Computed values

Calculations on an O atom (neighbours Zn at 1.98 Å (which has 4 O), Zn at 1.98 Å (4 O), In at 2.05 Å (4 O); 2.66 Å from the defect) at interstitial H (charge -1; as H on metal; nearest metals Ga at 1.6 Å, In at 2.3 Å, Zn at 2.7 Å, Ga at 3.0 Å and Ga at 3.0 Å) in amorphous InGaZnO₄ with a low mass density of 4.75 g cm⁻³ with HSE06 on r2SCAN geometries (remark: such values missed their lab check; a learned potential made the glass; usually not the lowest form at this charge; includes a lasting rearrangement of the glass) yield a C_Q(¹⁷O) of 4.11 MHz and an asymmetry parameter of the nuclear quadrupole interaction of 0.61.